Al3CuPt in P3m1, +2% biaxial strain parallel to (0001) by EAM (force field) → lowest optical phonon at the zone centre (negative if imaginary) 53.23 cm⁻¹
Pb4HgPd in I422 by DFT-PBE → lowest optical phonon at the zone centre (negative if imaginary) 14.01 cm⁻¹